First-principles data

When an O atom (bonded to 4 Zn; 2.59 Å from the defect) at interstitial H (charge -1; as H on metal; nearest metals Zn at 1.8 Å, Zn at 1.8 Å, Zn at 2.6 Å, Zn at 2.8 Å and Zn at 2.8 Å) in amorphous Ga-Zn-O with Ga:Zn = 1:5 is calculated with HSE06 on r2SCAN geometries (remark: such values missed their lab check; a learned potential made the glass; usually not the lowest form at this charge), the quadrupole coupling C_Q of ¹⁷O is -1.92 MHz.
We ran PBEsol on r2SCAN geometries on the point defect In_i in palladium silicide (Pd2Si) (P-62m, hexagonal) (remark: not checked against measurements) and found that its solution energy (against bulk In) is 0.66 eV.
We ran HSE06-D3(BJ)//r2SCAN+rVV10 with a CCSD(T) cluster correction on the etch step (*O)SiF3 + HF(g) + H2O(g) → *OH + H2O(g) + SiF4(g) (HF breaking the last Si-O back bond, with H2O as the proton's relay; once the site has reacted with 2 HF) on non-crystalline SiO2 bearing 4.1 fluorine atoms per nm² (Si site, reactant r(Si-F) = 1.56, 1.57, 1.57 Å and r(Si-O) = 1.60 Å, rupture of the 1.60 Å bond, A_cell = 1.45 nm²) (remark: r2SCAN+rVV10 missed its lab check on barriers; a higher saddle may lie on the way; one patch of a glass that a learned potential made; one site of one small amorphous model; the saddle covers only part of the step; the saddle may be that of another motion; the surface is metastable, as it has a lower form) and found that its activation barrier (from the adsorbed state) is 0.96 eV, its transition-state energy (relative to the separated reactants) is -0.03 eV, its reverse barrier (from the adsorbed products) is 0.76 eV and its overall barrier (largest rise from any state to a later one, desorption included) is 1.02 eV.
When Ni_6 on clean rutile TiO2(110) (most stable configuration found, no reaction with the surface) is calculated with rev-vdW-DF2 (remark: the same calculation in r2SCAN+rVV10 missed its lab check; the program warned about an electronic state; depends on the slab's thickness), the energy to detach one atom as an isolated adatom is 0.98 eV and the binding energy per atom against free atoms (positive if bound) is 3.46 eV.
When diffusion of the pair of substitutional Sn and a vacancy on Ni sites in bulk MnP-type NiSi is calculated with r2SCAN (remark: not checked against measurements; the defect's lowest form includes an antisite, and might come apart), the migration barrier is 2.48 eV.
We ran r2SCAN-D4//ωB97X-D3(BJ) on the gas-phase ion-pair formation e⁻ + TePhCl → TeCl⁻ + Ph⁺ + e⁻ (remark: not checked against measurements) and found that its thermochemical threshold energy at 0 K is 8.49 eV.
We ran DD-r2SCAN on the point defect Ag_Si in zincblende SiGe (F-43m, cubic) (ordered compound, not a random alloy, M_tot(q = -1) = 2 μB, M_tot(q = -2) = 1 μB) (remark: the spin is unsure) and found that its mass-weighted displacement ΔQ between the charge states (-1/-2) is 2.57 amu^½ Å and its largest displacement of an atom between the charge states (-1/-2) is 0.12 Å.
When Ni solute at the fcc Rh Σ3 (112)[1-10] STGB (solute coverage of 1.41 nm⁻²) is calculated with RPBE (remark: the same calculation in r2SCAN missed its lab check), the segregation energy from its most stable site in bulk Rh (negative if bound) (most stable site) is -0.14 eV.